crystal; case; method; remark; result
hydrogen-covered GaN(0001); neutral C atom on N's site, H coverage of 3/4 monolayer, surface supercell of 1.05 nm²; r2SCAN+rVV10; "this method missed its lab check; the polar slab has an unscreened field"; "segregation energy from the sixth atomic layer to the second atomic layer (negative if favourable) -0.32 eV; segregation energy from the sixth atomic layer to the fourth atomic layer (negative if favourable) -0.10 eV"
H-covered Si(110); neutral S atom on Si's site, 1.25 nm² slab cell; HSE06-D3(BJ)//r2SCAN+rVV10; r2SCAN+rVV10 missed its lab check; "segregation energy from the sixth atomic layer to the second atomic layer (negative if favourable) 0.06 eV; segregation energy from the sixth atomic layer to the third atomic layer (negative if favourable) 0.05 eV; segregation energy from the sixth atomic layer to the fourth atomic layer (negative if favourable) 0.00 eV"
clean GaAs(111)B(2×2) slab; neutral In atom on Ga's site, 1.66 nm² slab cell; HSE06-D3(BJ)//r2SCAN+rVV10; r2SCAN+rVV10 missed its lab check; "segregation energy from the sixth atomic layer to the second atomic layer (negative if favourable) -0.18 eV; segregation energy from the sixth atomic layer to the fourth atomic layer (negative if favourable) -0.07 eV"
clean GaN(10-10), strained by −3.0% in its plane; neutral O atom on N's site, 1.24 nm² cell; r2SCAN+rVV10; "this method missed its lab check; includes a rearrangement of the surface; the reference has a trapped carrier, so it depends on that one's depth"; segregation energy from the sixth atomic layer to the second atomic layer (negative if favourable) -0.55 eV
H-covered Si(110); neutral Te atom on Si's site, 1.25 nm² slab cell; r2SCAN+rVV10; "this method missed its lab check; includes a rearrangement of the surface"; segregation energy from the sixth atomic layer to the second atomic layer (negative if favourable) -0.17 eV